Simulation summary

formula  system  method  strain energy [meV per atom]  direction-averaged in-plane stress σip (positive for tension) [GPa]
cassiterite (SnO2)  under biaxial strain of +2.4% in the (110) plane  PET-MAD-S 1.6 (machine-learned potential)  21.21  11.23